Simulation summary

| compound | symmetry | theory | formation energy per atom [eV atom⁻¹] |
|---|---|---|---|
| cubic HfTcRuSb | #216 | DFT (r2SCAN) | -0.53 |